First-principles data

[r2SCAN+rVV10] monoclinic Ca1 Li2 Te4 U1 (P2/m): Fermi-level DOS projected onto Ca 3d orbitals (per eV per Ca atom) = 0.062, Fermi-level DOS projected onto U 6d orbitals (per eV per U atom) = 0.062, Fermi-level DOS projected onto U 5f orbitals (per eV per U atom) = 1.33, Fermi-level DOS projected onto Te 5s orbitals (per eV per Te atom) = 0.003, Fermi-level DOS projected onto Te 5p orbitals (per eV per Te atom) = 0.096
[r2SCAN] hexagonal Bi1 Hf1 Mg14 (P-6m2): Fermi-level DOS projected onto Hf 5d orbitals (per eV per Hf atom) = 1.86, Fermi-level DOS projected onto Bi 6s orbitals (per eV per Bi atom) = 0.017, Fermi-level DOS projected onto Bi 6p orbitals (per eV per Bi atom) = 0.45
[r2SCAN] Hf6AlBi2 (P-62m): Fermi-level DOS projected onto Hf 5d orbitals (per eV per Hf atom) = 0.25, Fermi-level DOS projected onto Al 3p orbitals (per eV per Al atom) = 0.027, Fermi-level DOS projected onto Bi 6s orbitals (per eV per Bi atom) = 0.001, Fermi-level DOS projected onto Bi 6p orbitals (per eV per Bi atom) = 0.018
[r2SCAN+rVV10] trigonal Ag1 Br9 Cs3 Tl2 (P-3m1): Fermi-level DOS projected onto Tl 6s orbitals (per eV per Tl atom) = 0.22, Fermi-level DOS projected onto Tl 6p orbitals (per eV per Tl atom) = 0.030, Fermi-level DOS projected onto Ag 4d orbitals (per eV per Ag atom) = 0.060, Fermi-level DOS projected onto Br 4p orbitals (per eV per Br atom) = 0.077
[r2SCAN] hexagonal Au2 Mg3 Pt1 Y3 (P-62m): Fermi-level DOS projected onto Y 4d orbitals (per eV per Y atom) = 1.42, Fermi-level DOS projected onto Pt 5d orbitals (per eV per Pt atom) = 0.19, Fermi-level DOS projected onto Au 5d orbitals (per eV per Au atom) = 0.070
[r2SCAN] YSc2Mg5 (I4/mmm): Fermi-level DOS projected onto Y 4d orbitals (per eV per Y atom) = 0.92, Fermi-level DOS projected onto Sc 3d orbitals (per eV per Sc atom) = 1.02
[r2SCAN] La2Pt6SnSi (Pmmn): Fermi-level DOS projected onto La 5d orbitals (per eV per La atom) = 0.54, Fermi-level DOS projected onto La 4f orbitals (per eV per La atom) = 0.067, Fermi-level DOS projected onto Pt 5d orbitals (per eV per Pt atom) = 0.34, Fermi-level DOS projected onto Sn 5s orbitals (per eV per Sn atom) = 0.054, Fermi-level DOS projected onto Sn 5p orbitals (per eV per Sn atom) = 0.67, Fermi-level DOS projected onto Si 3p orbitals (per eV per Si atom) = 0.44
[r2SCAN] rhombohedral Au1 Ba1 Pd1 Zn1 (R3m): Fermi-level DOS projected onto Ba 5d orbitals (per eV per Ba atom) = 0.40, Fermi-level DOS projected onto Pd 4d orbitals (per eV per Pd atom) = 0.13, Fermi-level DOS projected onto Au 5d orbitals (per eV per Au atom) = 0.050, Fermi-level DOS projected onto Zn 3d orbitals (per eV per Zn atom) = 0.007
[r2SCAN] BaSrPt4 (F-43m): Fermi-level DOS projected onto Ba 5d orbitals (per eV per Ba atom) = 0.41, Fermi-level DOS projected onto Sr 4d orbitals (per eV per Sr atom) = 0.27, Fermi-level DOS projected onto Pt 5d orbitals (per eV per Pt atom) = 0.51
[r2SCAN] rhombohedral Al4 Au1 Ge2 Sc1 (R-3m): Fermi-level DOS projected onto Sc 3d orbitals (per eV per Sc atom) = 0.63, Fermi-level DOS projected onto Au 5d orbitals (per eV per Au atom) = 0.024, Fermi-level DOS projected onto Al 3p orbitals (per eV per Al atom) = 0.12, Fermi-level DOS projected onto Ge 4s orbitals (per eV per Ge atom) = 0.015, Fermi-level DOS projected onto Ge 4p orbitals (per eV per Ge atom) = 0.11
[r2SCAN] FeNiRhIr (Pmm2): Fermi-level DOS projected onto Fe 3d orbitals (per eV per Fe atom) = 0.33, Fermi-level DOS projected onto Ni 3d orbitals (per eV per Ni atom) = 0.73, Fermi-level DOS projected onto Rh 4d orbitals (per eV per Rh atom) = 0.69, Fermi-level DOS projected onto Ir 5d orbitals (per eV per Ir atom) = 0.62
[r2SCAN] tetragonal Ca2 In9 Sn1 (P4/mmm): Fermi-level DOS projected onto Ca 3d orbitals (per eV per Ca atom) = 0.36, Fermi-level DOS projected onto In 5s orbitals (per eV per In atom) = 0.099, Fermi-level DOS projected onto In 5p orbitals (per eV per In atom) = 0.30, Fermi-level DOS projected onto Sn 5s orbitals (per eV per Sn atom) = 0.084, Fermi-level DOS projected onto Sn 5p orbitals (per eV per Sn atom) = 0.32